{"compound": "In2AsSb(100) surface", "space_group": "P4/nmm", "system": "film thickness 5.7 Å", "method": "LDA", "remark": "doubtful", "density of states within about 0.2 eV of the Fermi energy [states/eV per atom]": 0.465}
{"compound": "Ti4NiGe3(100) surface", "space_group": "I4/mcm", "system": "film thickness 9.7 Å", "method": "r2SCAN", "density of states within about 0.2 eV of the Fermi energy [states/eV per atom]": 0.735, "spin polarization near EF [%]": -4.16, "maximum local spin moment [μB]": 0.869}
{"compound": "Nb2Ni7(001) surface", "space_group": "C2/m", "system": "film thickness 11.7 Å", "method": "r2SCAN+rVV10", "density of states within about 0.2 eV of the Fermi energy [states/eV per atom]": 0.869}
{"compound": "Ti2PS2", "space_group": "R-3m", "system": "two-dimensional (2D) nanosheet, layer count 3", "method": "HISS", "density of states within about 0.2 eV of the Fermi energy [states/eV per atom]": 0.360}